Task: estimate the B3LYP-D4/C-PCM result for the second transition state in the aqueous cleavage of the Si-Si bond of Si(OH)3-SiH3 (a cluster model of silicon) by NH3 (3 further explicit waters, etchant at 1 mol/L, associative path; at this point: Si-Si breaks).
Answer: Si–Si(leaving group) distance 3.272 angstrom and imaginary frequency (absolute value) 100 cm-1

Q: What does B3LYP-D4/C-PCM give for SiHF2-SiH3 in water (dash indicates the target bond, before onset of attack)?
A: The Si–Si(leaving group) distance is 2.346 angstrom.

Q: What does B3LYP-D4/C-PCM give for the third transition state in the aqueous cleavage of the Si-Si bond of SiH2-Si on an edge of a ten-atom cage cut from silicon and capped with H, as on a (100) face (a cluster model of silicon) by OH⁻ (3 further explicit waters, etchant at 1 mol/L, associative path; at this point: H transfer)?
A: The Si–Si(leaving group) distance is 4.179 angstrom and the imaginary frequency (absolute value) is 1403 cm-1.

Task: estimate the B3LYP-D4/C-PCM result for the first transition state in the aqueous cleavage of the Si-Si bond of Si(OH)-Si across the dimer of a nine-atom cage cut from Si(100) and capped with H (a cluster model of silicon) by water (3 further explicit waters, in pure water, direct path with no adduct; at this point: Si-O forms, Si-Si breaks and H transfer).
Answer: Si–Si(leaving group) distance 2.826 angstrom, imaginary frequency (absolute value) 584 cm-1, interatomic distance r(Si-O) for the developing bond 1.857 angstrom and angle between the incoming and leaving groups at the reaction center 173 degrees